DFT results

Calculations on a neutral Sn monovacancy (site 5 of 5) in triclinic ordered Sn₀.₃₁₂₅Ge₀.₁₂₅Si₀.₅₆₂₅ (P1, No. 1) (32-atom cell, μ_i = μ_i(pure element)) with r²SCAN yield a formation energy of 1.14 eV. With r²SCAN+D3(BJ), we obtain for a neutral P vacancy (next to 2 Al and 2 In) in In2Al3P2As3 (Cm) (30-atom cell, from the pure elements) (remark: doubtful: it includes the strain energy of another functional's geometry) a formation energy of 3.69 eV. With SevenNet-0 (machine-learned potential), we obtain for a neutral S monovacancy (next to 1 Cu and 3 In) in rhombohedral copper indium disulfide (R3m, No. 160) (28-atom cell, μ_i = μ_i(pure element)) a formation energy of 1.35 eV. Calculations on a neutral Sc monovacancy (next to 7 Al, 1 In and 6 Sc) in orthorhombic Al₅InSc₆ (Immm, No. 71) (24-atom cell, μ_i = μ_i(pure element)) with r²SCAN yield a formation energy of 1.15 eV. Calculations on a neutral native Ba interstitial in tetragonal Sn₃Mg₄Ba₂Sb (P-4m2, No. 115) (30-atom cell, μ_i = μ_i(pure element)) with BEEF-vdW (remark: doubtful: it includes the strain energy of another functional's geometry) yield a formation energy of 3.15 eV. Calculations on a neutral Cd monovacancy (site 2 of 4) in monoclinic ordered Cd₀.₈Zn₀.₂Se₀.₂Te₀.₈ (Cm, No. 8) (30-atom cell, μ_i = μ_i(pure element)) with r²SCAN yield a formation energy of 3.01 eV. Calculations on a neutral Sn monovacancy in orthorhombic SnAl₂O₅ (Cmcm, No. 63) (48-atom cell, μ_i = μ_i(pure element)) with SevenNet-0 (machine-learned potential) yield a formation energy of 9.06 eV. With r²SCAN+rVV10, we obtain for a neutral interstitial Li atom in trigonal V₂WNbS₈ (P3m1, No. 156) (36-atom cell, μ_i = μ_i(pure element)) (remark: doubtful: it includes the strain energy of another functional's geometry) a formation energy of -2.27 eV. Calculations on a neutral interstitial Li atom in orthorhombic GaFeCaO₄ (Cmcm, No. 63) (28-atom cell, μ_i = μ_i(pure element)) with r²SCAN yield a formation energy of -0.76 eV. Calculations on a neutral native S interstitial in hexagonal ordered MoS₀.₅Te₁.₅ (P-6m2, No. 187) (48-atom cell, μ_i = μ_i(pure element)) with HSE06 (remark: doubtful: it includes the strain energy of another functional's geometry) yield a formation energy of 1.93 eV. Calculations on a neutral Ba monovacancy (next to 4 Au and 3 Cu) in orthorhombic CuAuBa₂ (Pmc2₁, No. 26) (32-atom cell, μ_i = μ_i(pure element)) with r²SCAN yield a formation energy of 1.66 eV. Calculations on a neutral Cu monovacancy in trigonal Cu₂SrSe₂ (P-3m1, No. 164) (45-atom cell, μ_i = μ_i(pure element)) with r²SCAN yield a formation energy of -0.05 eV. With rVV10, we obtain for a neutral S monovacancy (site 3 of 3) in hexagonal ordered W₀.₇₅Mo₀.₂₅S₁.₅Se₀.₅ (P-6m2, No. 187) (36-atom cell, μ_i = μ_i(pure element)) a formation energy of 3.09 eV. With r²SCAN, we obtain for a neutral Ga monovacancy (site 3 of 4) in monoclinic AlGa₄InSb₆ (Pm, No. 6) (24-atom cell, μ_i = μ_i(pure element)) (remark: doubtful) a formation energy of 2.41 eV. With SevenNet-l3i5 (machine-learned potential), we obtain for a neutral F monovacancy (site 1 of 6) in triclinic Zr₂CuNaF₁₁ (P-1, No. 2) (30-atom cell, μ_i = μ_i(pure element)) a formation energy of 3.11 eV. With HSE06, we obtain for a neutral Bi-on-Sn antisite in hexagonal BiSnSc₄N₂ (P-6m2, No. 187) (32-atom cell, μ_i = μ_i(pure element)) (remark: doubtful: it includes the strain energy of another functional's geometry) a formation energy of 0.44 eV. With MACE-MPA-0+D3(BJ) (machine-learned potential), we obtain for a neutral Lu interstitial in monoclinic Lu2O3 (C2/m) (30-atom cell, Lu-rich) a formation energy of 2.89 eV. Calculations on a neutral Ta-on-Ti antisite in orthorhombic TaTiB₃ (Cmcm, No. 63) (50-atom cell, μ_i = μ_i(pure element)) with HSE06 (remark: doubtful: it includes the strain energy of another functional's geometry) yield a formation energy of 0.78 eV. Calculations on a neutral Pt-on-Sn antisite in monoclinic SnPt₄ (C2/c, No. 15) (in the platinum-rich limit, using a cell of 30 atoms) with HSE06 (remark: doubtful: it includes the strain energy of another functional's geometry) yield a formation energy of 0.56 eV. With HSE06, we obtain for a neutral Sn monovacancy in cubic Sn₂Zn (Fm-3m, No. 225) (in the tin-rich limit, using a cell of 24 atoms) (remark: doubtful: it includes the strain energy of another functional's geometry) a formation energy of 0.53 eV. With PBEsol, we obtain for a neutral Fe monovacancy in tetragonal NiFe₂Mn (I4/mmm, No. 139) (36-atom cell, μ_i = μ_i(pure element)) (remark: doubtful) a formation energy of 2.10 eV. Calculations on a neutral Pt monovacancy (next to 2 S, 2 Se and 2 Te) in triclinic ordered PtS₀.₈Se₀.₆Te₀.₆ (P1, No. 1) (30-atom cell, μ_i = μ_i(pure element)) with PET-MAD-S 1.6 (machine-learned potential) (remark: doubtful: it includes the strain energy of another functional's geometry) yield a formation energy of 2.04 eV. Calculations on a neutral Zn monovacancy in trigonal ZnMg₂Sb₂ (P3m1, No. 156) (45-atom cell, μ_i = μ_i(pure element)) with PBEsol yield a formation energy of 0.64 eV. Calculations on a neutral Mg-on-Ni antisite in cubic AlNiRuMg (F-43m, No. 216) (32-atom cell, μ_i = μ_i(pure element)) with PBEsol yield a formation energy of 0.97 eV.